DFT results

[r²SCAN+rVV10 with HSE06 band edges] P4/nmm BaHfN2(001) on P-421m BaS3(100): valence band step from BaS3 to BaHfN2 = 1.81 eV, conduction band step from BaS3 to BaHfN2 = 1.50 eV
[r²SCAN+rVV10] cubic CaS(100)/tetragonal Ga2AsP(100) [zincblende (110)] stack, lattice match 2: work of interfacial separation = 0.360 J/m², minimum distance across the interface d_min = 2.49 Å, interface dipole (ID) = -1.15 eV
[r2SCAN meta-GGA] Hf18Mo8B3 (C2/m): average volume per atom = 18.7 Å³ per atom
[HSE06 with spin–orbit coupling] GaAs/ZnSe on GaAs(110): valence band step from ZnSe to GaAs = 0.945 eV, calculated band gap E_g of GaAs = 1.30 eV, calculated band gap E_g of ZnSe = 2.32 eV; vs experiment: the interface of GaAs with ZnSe: valence band offset = 0.96 eV (in size, (110) face, ZnSe grown on GaAs at 300 C, XPS)